Simulation summary

Q: What does HSE06 give for palladium at the hafnium position (15-fold site) in Hf5Si3 (P-31m) (1 in every 30 substituted)?
A: The substitution energy E_sub is 1.0 eV.

Task: estimate the r2SCAN result for tantalum at the strontium position in Sr2Pd3 (C2/c) (1 in every 12 substituted).
Answer: substitution energy E_sub 3.2 eV

Task: estimate the r2SCAN result for mercury at the cadmium position (site 1 of 8) in Cd4S3Se (R3m) (1 in every 24 substituted).
Answer: substitution energy E_sub 1.2 eV

Q: What does SevenNet-l3i5 (machine-learned potential) give for barium at the strontium position (site 2 of 2) in Sr5Cu2O8 (I4/mmm) (1 in every 15 substituted)?
A: The substitution energy E_sub is 0.7 eV.